First-principles data

Compound  Space group  System  Theory  mh* (harmonic average over directions) [mₑ]  ΔE vs. the undeformed cell [meV/atom]  Average in-plane stress (σxx + σyy)/2 (tensile > 0) [GPa]
ordered Ga₀.₇₅Al₀.₂₅P  Cm  +1.5% isotropic strain within the (001) plane  DFT (PBE)  0.263  4.368  2.196